First-principles data

LAK on r2SCAN geometries predicts that an In atom (neighbours O at 2.00, 2.01, 2.11, 2.35 and 2.58 Å; nearest metal In at 3.36 Å; 4.61 Å from the defect) at an O vacancy (charge +1; the missing O was bonded to 3 Ga; nearest metals Ga at 1.9 Å, Ga at 1.9 Å, Ga at 2.2 Å, Ga at 2.9 Å and Zn at 3.4 Å) in amorphous phase of InGaZnO4 (3 K/ps quench) (remark: not checked against measurements; a learned potential made the glass; the isotropic part lacks core polarization; this form is never the stable one in HSE06) has an isotropic ¹¹⁵In hyperfine coupling of -20.7 MHz, a principal ¹¹⁵In hyperfine value (smallest in size) of -19.9 MHz, a principal ¹¹⁵In hyperfine value (middle in size) of -20.8 MHz and a principal ¹¹⁵In hyperfine value (largest in size) of -21.3 MHz.